Task: estimate the r2SCAN result for Pt9AuGa2 (P4/mmm).
Answer: CIELAB lightness L* 85, redness (a*) -5, b* value 5 and C*_ab 7

Task: estimate the r2SCAN result for Ag1 Al3 Pd2 (P4/mmm, #123).
Answer: CIELAB lightness L* 76, redness (a*) -2, b* value -3 and C*_ab 3

Task: estimate the r2SCAN result for Co2 Fe1 W1 (Fm-3m, #225).
Answer: CIELAB lightness L* 78, redness (a*) 1, b* value 0.00 and C*_ab 1

Task: estimate the r2SCAN result for Ta3RhIr2 (P4/mmm).
Answer: CIELAB lightness L* 77, redness (a*) -3, b* value -4 and C*_ab 5